monoclinic ZrO2 [P21/c], C on O's site next to Mg on Zr's site, charge +1, spin 1/2, on the O site with 3 Zr at a mean 2.09 Å, about C1 symmetry, nucleus: O with 1 C at 1.36 Å and 2 Zr at 2.11 to 2.43 Å, 1.36 Å from the atom with the most spin by HSE06 (remark: this charge is never the stable one) → integrated p spin density inside the atomic PAW sphere 0.074 electrons
bare RuO2(110), ordered monolayer of the amine C12H27N (R-NH2 → RNH2*, R = dodecyl), 2.55 molecules per nm², 1 per cell by optB88-vdW on rev-vdW-DF2 geometries (remark: not checked against measurements; r2SCAN+rVV10's magnetism here may be an artefact; noisy by about 0.05 eV) → bare-substrate work function 5.75 eV
wurtzite GaN [P6$_3$mc], Si-N pair (Si$_{Ga}$–N$_{i}$), charge +1, Cs symmetry, local vibrational mode: the 11th highest of 11, in a phonon gap by r2SCAN → fraction of the mode's kinetic energy on one N atom 1.76 Å from the defect Si atom 0.04, angle between the c axis and the displacement of the defect Si atom 29 deg
Si substituting for the Ga of a Ga dangling bond with three N back-bonds near the interface of SiO$_2$ on the polar faces of Al$_{0.25}$Ga$_{0.75}$N, 0.5 Å into Al$_{0.25}$Ga$_{0.75}$N from its metal-face (0001) plane, which forms interface 1 with SiO$_2$ by r2SCAN (remark: one site in one model; one charge is only metastable; the defect moves or rebonds away from this site; the carrier is trapped on other atoms nearby; the same calculation in HSE06 missed its lab check) → thermodynamic charge-state transition energy (-1/-2) from the valence band top of Al$_{0.25}$Ga$_{0.75}$N 3.46 eV
sapphire (Al$_2$O$_3$), Mo at an interstitial site, charge +2, spin 1, about S6 symmetry, nucleus: Al with 6 O at 1.82 to 2.00 Å, 3.71 Å from the atom with the most spin, mean of 6 alike by r²SCAN on HSE06 geometries (remark: the isotropic part lacks core polarization) → a$_{iso}$(²⁷Al) 3.66 MHz, ²⁷Al dipolar hyperfine coupling b (A$_∥$ = a$_{iso}$ + 2b) 0.58 MHz
Si$_3$N$_4$/GaN (polar faces), N atom (bonded to 3 Si at 1.71 to 1.76 Å; 3.6 Å from the defect's centre; 5.3 Å into the amorphous Si3N4 from the interface at the N face (000-1) of GaN) at an N vacancy (charge -1; 3.7 Å into the amorphous Si3N4 from the interface at the Ga face (0001) of GaN) in a stack by r²SCAN ΔSCF on HSE06 geometries (remark: atoms' shifts narrowly missed their lab check; one small model of the interface; includes a wider rearrangement of the stack; atoms move off their sites; a lower structure may be missing; includes this model's interface dipole) → N 1s binding energy minus its average over interior sites of the GaN without the defect -0.30 eV
the product complex of the gas-phase ligand exchange SiH3N(CH3)2 + In(CH3)3 → SiH2(CH3)(N(CH3)2) + InH(CH3)2, singlet by PW6B95-D3(BJ)//ωB97X-D3(BJ) (remark: not checked against measurements) → H(298 K) − ΣH(free reactants, 298 K) -88.8 kJ/mol
monoclinic HfO$_2$ [P2$_1$/c], S-H pair (S$_{O}$–H$_{i}$), 3-fold Hf-coordinated O site, mean distance 2.08 Å, total magnetic moment 0 μB for q = +1 and 1 μB for q = 0 by HISS + one-dimensional multiphonon theory with HSE06 coupling (remark: one charge is never the lowest (negative U); from an extrapolated curve; near or past the s-wave limit, so it only shows fast capture; such values missed their lab check badly, and real capture can be far faster) → direct multiphonon-emission cross section for conduction-band electron capture at 300 K, q = +1 2e-13 cm²
wurtzite ZnO with In on 12.5% of the cation sites and compensating vacancies on 6.25% of the cation sites, stress-free, one quasi-random Zn39In6O48 cell, lowest unconstrained path found for polarization reversal in 48 formula units by r2SCAN (remark: not checked against measurements) → ferroelectric switching barrier 43.6 meV per formula unit
amorphous multicomponent oxide with In, Ga and Zn cations in a mole ratio of 1:1:2, O atom (bonded to 2 In and 2 Zn; 2.84 Å from the defect) at interstitial H (charge -1; as a hydroxyl; nearest metals Zn at 2.5 Å, Zn at 2.5 Å, Zn at 2.7 Å, Ga at 2.8 Å and In at 3.1 Å) by LAK on r²SCAN geometries (remark: such values missed their lab check; a learned potential made the glass; it may ionize in a larger cell; metals trap two of the electrons, and in HSE06 such forms are almost never as stable as charge +1; includes a lasting rearrangement of the glass; the sign means little, as η is near 1) → ¹⁷O QCC (C_Q) -1.53 MHz
hydroxylated α-cristobalite SiO$_2$(101) (single silanols, 4.9 OH/nm²), reaction O-H* + O-AlMe2* → (O)2AlMe* + CH4 (later ligand exchange; following O-H* + AlMe3 → O-AlMe2* + CH4; the grafted Al is bonded to one O and one OH of the surface), lateral cell size 1.63 nm² by HSE06-D3(BJ)//r²SCAN+rVV10 with a CCSD(T) cluster correction (remark: r2SCAN+rVV10 missed its lab check on barriers) → activation energy 0.75 eV, reverse barrier from the adsorbed products 1.66 eV
Al(CH3CH(CH2)CH3)2Cl adsorbed on Al-terminated Ni2Al3(10-11) by rev-vdW-DF2 (remark: this method missed its lab check) → adsorption energy, with more negative values meaning stronger binding -1.98 eV, formation energy ΔE$_f$ with respect to solid aluminum and gaseous CH$_4$, HCl and H$_2$ 2.03 eV